Computed values

formula & space group & system & theory & static k value \\
\hline
tetragonal Al2Se5 & I4/m, No. 87 & biaxial ε∥ = +0.5%, (001) plane & PBEsol & 20 \\
CaHg3F8 & Pm-3m & - & PBEsol & 11 \\
rhombohedral ZnAlSbTe & R3m, No. 160 & uniaxial ε_[1-100] = +2%, ε⊥ = 0 & r2SCAN & 11 \\
orthorhombic Li2SnO3 & Cmmm, No. 65 & - & r²SCAN+D3(BJ)-ATM & 11 \\